First-principles data

Within r²SCAN, monoclinic BaCO$_3$ is found to have a mass density of 4.18 g/cc, an energy relative to competing phases of 15 meV/atom and an E$_{coh}$ of 6.07 eV atom⁻¹. Experiment gives BaCO3 (witherite, Pnma) a density of 4.2 g/cm³. AlCuMg in Pnma was studied in r2SCAN+rVV10, where its mass density equals 3.98 g/cc, its energy relative to competing phases equals 48 meV/atom, its E$_{coh}$ equals 3.39 eV atom⁻¹ and its electronic density of states at the Fermi level N(E$_F$) equals 0.30 per eV per atom. Within r2SCAN, harmonic, AlReW in P4/nmm is found to have a min ω$_{opt}$(Γ) (r2SCAN, < 0 if imaginary) of 115 cm-1, a highest optical phonon frequency at the Gamma point calculated with r2SCAN without LO/TO splitting of 417 cm-1, a lowest phonon frequency at cell-doubling wave vectors from r2SCAN (negative values denote imaginary modes) of 59 cm-1, a largest-magnitude imaginary frequency in the r2SCAN phonon spectrum (shown as negative, 0 if none) of 0 cm-1, a maximum phonon frequency (r2SCAN) of 422 cm-1 and an average phonon frequency ⟨ω⟩ calculated with r2SCAN of 215 cm-1. CuNaAs in P4/nmm was studied in linear response in PBEsol, where its electron-phonon coupling constant λ equals 0.32. Within r²SCAN, SnPd$_2$Li$_2$ in R$\bar{3}$m is found to have a ΔE$_f$ of -0.55 eV atom⁻¹. CoTbN$_2$ in P4/mmm was studied in r²SCAN, where its volume per atom equals 11.6 A^3/atom. Within r2SCAN+rVV10, BiSrNaI$_2$ in P4/nmm is found to have a volume per atom of 36.0 A^3/atom. PbLi$_8$O$_6$ in R$\bar{3}$ (start: r²SCAN) was studied in GW (G0W0 from r2SCAN), where its calculated electronic band gap equals 4.97 eV. SnCuSc in P6$_3$mc was studied in PBEsol, where its electrical resistivity of a square nanowire 8 nm wide at 300 K equals 50.6 μΩ·cm. AgCaBr$_3$ in R$\bar{3}$c was studied in HSE06, where its calculated minimum direct band gap equals 4.44 eV. Within r2SCAN+rVV10, NbAuRb$_2$S$_4$ in P2$_1$/m is found to have a volume per atom of 28.9 A^3/atom. Within r2SCAN+rVV10, K$_2$TeSe$_2$ in Immm is found to have a mass density of 3.97 g/cc and an E$_{coh}$ of 2.91 eV atom⁻¹. Ni2Al2Ge in P-3m1 was studied in phonons alone in r2SCAN, at 300 K, where its electron mean free path λ at 300 K (r2SCAN) equals 18.3 nm. Within r²SCAN, ordered TaNiGe$_{0.25}$Si$_{0.75}$ in Pm is found to have a calculated electronic band gap of 0.00 eV. MgLa$_3$Sb$_2$ in P$\bar{4}$m2 was studied in r²SCAN, where its volume per atom equals 31.9 A^3/atom. Within r²SCAN, LiNiGe in P4/nmm is found to have a ΔE$_f$ of -0.34 eV atom⁻¹. Within Boltzmann equation in r2SCAN, Na3AgSn2O6 in C2/m is found to have a r²SCAN-calculated mean κ$_{ph}$ at 300 K of 2.72 W/mK. KBP$_2$O$_7$ in P$\bar{1}$ was studied in r2SCAN+rVV10, where its ΔE$_f$ equals -2.48 eV atom⁻¹. Within r²SCAN, zinc-blende CuCl in F-43m is found to have a static dielectric constant κ of 6.9. In experiments on CuCl (F-43m), the static permittivity is 8 (cubic, at 5 kHz). Within PET-OMAD, quasi-harmonic to first order (on a structure that the potential relaxed and DFT didn't), ReTa$_2$Ti in Fm$\bar{3}$m is found to have an α$_L$ (directional avg., 300 K, ML potential) of 6.6 ppm/°C, a mean α$_L$ (ML potential, 300–1000 K) of 6.8 ppm/°C, a MLIP-predicted mode-averaged Gruneisen parameter at T = 300 K of 1.60, an α$_a$(300 K) from a machine-learned interatomic potential of 6.6 ppm/°C, an α$_b$ (300 K, MLIP) of 6.6 ppm/°C and a MLIP-predicted c-axis CTE at 300 K of 6.6 ppm/°C. Ag$_2$BaS$_2$ in P$\bar{3}$m1 was studied in HSE06, where its calculated electronic band gap equals 1.97 eV. Ta3VBC3 in Cmcm was studied in PBEsol, where its ΔE$_f$ equals -0.74 eV atom⁻¹. ZnNa$_4$PCl$_3$ in P6$_3$/mmc was studied in r2SCAN+rVV10 with independent particles and HSE06's gap, where absorption reaches 1 per μm, where its absorption onset (α = 1 μm⁻¹) equals 2.53 eV. Within r2SCAN fit to orders, Monte Carlo, CrAgGeS$_4$ in P2/m (transition: Néel) is found to have a Néel temperature from energy mapping of 70 K.